KAg3Te2 in C2/m, (110) surface, 4.3 Å film
functional: DFT (r2SCAN)
ionization potential: 4.63 eV

InGaAl₂P₄(100) surface in I-42m, 5.6 Å slab
functional: optB88-vdW
ionization potential: 5.47 eV

SrMn₂F₆(010) surface in C2/m, 8.1 Å slab
functional: HSEsol
remark: not the ground state
ionization potential: 6.28 eV

Ba₂CaAg₂S₄(010) surface in C2/m, 4.0 Å slab
functional: DFT (r2SCAN)
ionization potential: 3.98 eV

RbKC₂(010) surface in Pnma, 8.6 Å slab
functional: DFT (r2SCAN)
ionization potential: 3.69 eV

CaSe₂O₅(001) surface in C2/c, 10.7 Å slab
functional: BEEF-vdW
ionization potential: 6.79 eV

VSnPtSe₆ in Cm, sheet, thickness 1 layer
functional: DFT (LDA)
remark: doubtful
ionization potential: 5.29 eV

CsPbTlCl6 in P312, (11-20) surface, 14.4 Å film
functional: DFT (r2SCAN)
ionization potential: 7.14 eV

SbPS4 in C2221, (110) surface, 10.9 Å film
functional: hybrid DFT (HSE06)
remark: doubtful: the cells may differ in a second way, such as a distortion that only some of them made, so their differences needn't come from the stated change
ionization potential: 6.78 eV

W₂S₃Se in Pc, sheet, thickness 1 layer
functional: DFT (PBEsol)
remark: doubtful
ionization potential: 5.39 eV

InAlBSb₃(010) surface in Imm2, 8.3 Å slab
functional: hybrid DFT (HSE06)
ionization potential: 4.52 eV

CdHgOSe(100) surface in Pca2₁, 16.7 Å slab
functional: DFT (r2SCAN)
ionization potential: 5.54 eV